r2SCAN+rVV10 predicts that GaKTe2 (Fdd2) has a volume of 35 Å³ per atom.
the study of a defect (r2SCAN, along one configuration coordinate) predicts that a rhodium-for-tungsten substitution (Rh_W) in WZn2O4 (C2/c) has a width of the defect's emission band at half its height, at 300 K of 0.40 eV and a defect's Huang-Rhys factor of 5.9.
the study of a defect in HSE06 (with r2SCAN's lattice and size correction) gives a helium-for-lithium substitution (He_Li) in ilmenite-type NbLiO3 a defect's donor level by HSE06, below the conduction-band bottom of 4.18 eV, a defect's acceptor level by HSE06, above the valence-band top of 1.43 eV and a defect's deepest level by HSE06, from the nearer band edge of 1.43 eV.
r2SCAN gives brownmillerite-type In2Sr2O5 a net moment of 0.0 μB per atom.
HSE06 gives Cu3Tm2CsSe5 (Cmcm) (remark: 4f levels left out) a calculated least direct gap of 2.24 eV and a calculated band gap with spin-orbit coupling of 2.03 eV.
revTPSS gives GaMn3N (R-3m) an energy of formation of -0.4 eV per atom.
r2SCAN gives Mo2TiIn18O36 (P1) a volume of 12 Å³ per atom.
r2SCAN predicts that a neutral Cu vacancy in Cu4ZrS4 (I-42m) has a change of the net moment by a vacancy of 0.00 μB.